Computed values

* GaAs, N_As-Be_Ga pair, defect charge -1, point group C3v: HSE06 at r2SCAN's lattice N–Be bond length at the defect (64-site supercell, single k-point) 1.777 Å